monoclinic Pd(SeO3)2 (No. 14), at a temperature of 600 K; r²SCAN; upper cut-off frequency enclosing 50% of the integrated spectral thermal conductivity κ(ω) 50 cm-1; upper cut-off frequency enclosing 90% of the integrated spectral thermal conductivity κ(ω) 138 cm-1
rhombohedral aluminum arsenite (No. 148), at a temperature of 600 K; r2SCAN+rVV10; upper cut-off frequency enclosing 50% of the integrated spectral thermal conductivity κ(ω) 70 cm-1; upper cut-off frequency enclosing 90% of the integrated spectral thermal conductivity κ(ω) 251 cm-1
PrB3O6 (C2/c), at 300 K; r²SCAN; upper cut-off frequency enclosing 50% of the integrated spectral thermal conductivity κ(ω) 85 cm-1; upper cut-off frequency enclosing 90% of the integrated spectral thermal conductivity κ(ω) 600 cm-1
rhombohedral InCr2VO6 (No. 146), at a temperature of 300 K; r2SCAN+U; upper cut-off frequency enclosing 50% of the integrated spectral thermal conductivity κ(ω) 72 cm-1; upper cut-off frequency enclosing 90% of the integrated spectral thermal conductivity κ(ω) 173 cm-1
orthorhombic calcium scandate (No. 62), at a temperature of 300 K; r²SCAN; upper cut-off frequency enclosing 50% of the integrated spectral thermal conductivity κ(ω) 105 cm-1; upper cut-off frequency enclosing 90% of the integrated spectral thermal conductivity κ(ω) 269 cm-1
orthorhombic SrP8N14 (No. 63), at a temperature of 600 K; r²SCAN; upper cut-off frequency enclosing 50% of the integrated spectral thermal conductivity κ(ω) 174 cm-1; upper cut-off frequency enclosing 90% of the integrated spectral thermal conductivity κ(ω) 432 cm-1
Zn2SiO4-III (Pnma), at 600 K; r²SCAN; upper cut-off frequency enclosing 50% of the integrated spectral thermal conductivity κ(ω) 51 cm-1; upper cut-off frequency enclosing 90% of the integrated spectral thermal conductivity κ(ω) 115 cm-1
monoclinic MgTeO4 (No. 14), at a temperature of 300 K; r²SCAN; upper cut-off frequency enclosing 50% of the integrated spectral thermal conductivity κ(ω) 100 cm-1; upper cut-off frequency enclosing 90% of the integrated spectral thermal conductivity κ(ω) 215 cm-1
orthorhombic Bi3CoO7 (No. 40), at a temperature of 600 K; r2SCAN+U; upper cut-off frequency enclosing 50% of the integrated spectral thermal conductivity κ(ω) 43 cm-1; upper cut-off frequency enclosing 90% of the integrated spectral thermal conductivity κ(ω) 209 cm-1
rhombohedral YZnAsO (No. 166), at a temperature of 600 K; r²SCAN; upper cut-off frequency enclosing 50% of the integrated spectral thermal conductivity κ(ω) 53 cm-1; upper cut-off frequency enclosing 90% of the integrated spectral thermal conductivity κ(ω) 131 cm-1
rhombohedral sodium yttrium sulfide (No. 166), at a temperature of 600 K; r²SCAN; upper cut-off frequency enclosing 50% of the integrated spectral thermal conductivity κ(ω) 82 cm-1; upper cut-off frequency enclosing 90% of the integrated spectral thermal conductivity κ(ω) 157 cm-1
ilmenite-type manganese metagermanate, at a temperature of 300 K; r2SCAN+U; upper cut-off frequency enclosing 50% of the integrated spectral thermal conductivity κ(ω) 78 cm-1; upper cut-off frequency enclosing 90% of the integrated spectral thermal conductivity κ(ω) 195 cm-1
hexagonal actinium trichloride (No. 176), at a temperature of 600 K; r2SCAN+rVV10; upper cut-off frequency enclosing 50% of the integrated spectral thermal conductivity κ(ω) 38 cm-1; upper cut-off frequency enclosing 90% of the integrated spectral thermal conductivity κ(ω) 86 cm-1
monoclinic barium bromate (No. 15), at a temperature of 300 K; r²SCAN; upper cut-off frequency enclosing 50% of the integrated spectral thermal conductivity κ(ω) 36 cm-1; upper cut-off frequency enclosing 90% of the integrated spectral thermal conductivity κ(ω) 114 cm-1
orthorhombic sodium gallate (No. 33), at a temperature of 600 K; r²SCAN; upper cut-off frequency enclosing 50% of the integrated spectral thermal conductivity κ(ω) 61 cm-1; upper cut-off frequency enclosing 90% of the integrated spectral thermal conductivity κ(ω) 182 cm-1
trigonal Mg2ZnO3 (No. 164), at a temperature of 600 K; r²SCAN; upper cut-off frequency enclosing 50% of the integrated spectral thermal conductivity κ(ω) 140 cm-1; upper cut-off frequency enclosing 90% of the integrated spectral thermal conductivity κ(ω) 406 cm-1
inverse spinel copper(II) ferrite (No. 74), at a temperature of 300 K; r2SCAN+U; upper cut-off frequency enclosing 50% of the integrated spectral thermal conductivity κ(ω) 72 cm-1; upper cut-off frequency enclosing 90% of the integrated spectral thermal conductivity κ(ω) 188 cm-1
monoclinic iron tetrafluoride (No. 14), at a temperature of 300 K; r2SCAN+U+rVV10; upper cut-off frequency enclosing 50% of the integrated spectral thermal conductivity κ(ω) 65 cm-1; upper cut-off frequency enclosing 90% of the integrated spectral thermal conductivity κ(ω) 364 cm-1
MnB2O4 (C2/c), at 300 K; r2SCAN+U; upper cut-off frequency enclosing 50% of the integrated spectral thermal conductivity κ(ω) 110 cm-1; upper cut-off frequency enclosing 90% of the integrated spectral thermal conductivity κ(ω) 515 cm-1
Ba3MgRu2O9 (P63/mmc), at 300 K; r²SCAN; upper cut-off frequency enclosing 50% of the integrated spectral thermal conductivity κ(ω) 57 cm-1; upper cut-off frequency enclosing 90% of the integrated spectral thermal conductivity κ(ω) 178 cm-1
double perovskite Sr2CoTeO6, at a temperature of 600 K; r2SCAN+U; upper cut-off frequency enclosing 50% of the integrated spectral thermal conductivity κ(ω) 63 cm-1; upper cut-off frequency enclosing 90% of the integrated spectral thermal conductivity κ(ω) 583 cm-1
monoclinic Rb3Sr2UO6 (No. 12), at a temperature of 600 K; r2SCAN+U; upper cut-off frequency enclosing 50% of the integrated spectral thermal conductivity κ(ω) 54 cm-1; upper cut-off frequency enclosing 90% of the integrated spectral thermal conductivity κ(ω) 383 cm-1
triclinic CrSiF6 (No. 2), at a temperature of 600 K; r2SCAN+U; upper cut-off frequency enclosing 50% of the integrated spectral thermal conductivity κ(ω) 69 cm-1; upper cut-off frequency enclosing 90% of the integrated spectral thermal conductivity κ(ω) 641 cm-1
rhombohedral Sr2RhRuO6 (No. 148), at a temperature of 300 K; r²SCAN; upper cut-off frequency enclosing 50% of the integrated spectral thermal conductivity κ(ω) 114 cm-1; upper cut-off frequency enclosing 90% of the integrated spectral thermal conductivity κ(ω) 559 cm-1
CoSc2O4 (Fd-3m), at 300 K; r2SCAN+U; upper cut-off frequency enclosing 50% of the integrated spectral thermal conductivity κ(ω) 73 cm-1; upper cut-off frequency enclosing 90% of the integrated spectral thermal conductivity κ(ω) 199 cm-1
trigonal Ba2NiFe10Sn2O22 (No. 164), at a temperature of 600 K; r2SCAN+U; upper cut-off frequency enclosing 50% of the integrated spectral thermal conductivity κ(ω) 60 cm-1; upper cut-off frequency enclosing 90% of the integrated spectral thermal conductivity κ(ω) 228 cm-1
orthorhombic CuMgO2 (No. 67), at a temperature of 300 K; r²SCAN; upper cut-off frequency enclosing 50% of the integrated spectral thermal conductivity κ(ω) 96 cm-1; upper cut-off frequency enclosing 90% of the integrated spectral thermal conductivity κ(ω) 299 cm-1
triclinic SrCaFe(PO4)2 (No. 2), at a temperature of 300 K; r2SCAN+U; upper cut-off frequency enclosing 50% of the integrated spectral thermal conductivity κ(ω) 53 cm-1; upper cut-off frequency enclosing 90% of the integrated spectral thermal conductivity κ(ω) 167 cm-1
orthorhombic zinc metavanadate (No. 60), at a temperature of 600 K; r²SCAN; upper cut-off frequency enclosing 50% of the integrated spectral thermal conductivity κ(ω) 75 cm-1; upper cut-off frequency enclosing 90% of the integrated spectral thermal conductivity κ(ω) 389 cm-1
tetragonal AgAlGeTe4 (No. 82), at a temperature of 300 K; r2SCAN+rVV10; upper cut-off frequency enclosing 50% of the integrated spectral thermal conductivity κ(ω) 28 cm-1; upper cut-off frequency enclosing 90% of the integrated spectral thermal conductivity κ(ω) 51 cm-1
tetragonal Cu2MnSiTe4 (No. 121), at a temperature of 600 K; r2SCAN+rVV10; upper cut-off frequency enclosing 50% of the integrated spectral thermal conductivity κ(ω) 30 cm-1; upper cut-off frequency enclosing 90% of the integrated spectral thermal conductivity κ(ω) 74 cm-1
rhombohedral GaVF6 (No. 148), at a temperature of 300 K; r2SCAN+U; upper cut-off frequency enclosing 50% of the integrated spectral thermal conductivity κ(ω) 80 cm-1; upper cut-off frequency enclosing 90% of the integrated spectral thermal conductivity κ(ω) 243 cm-1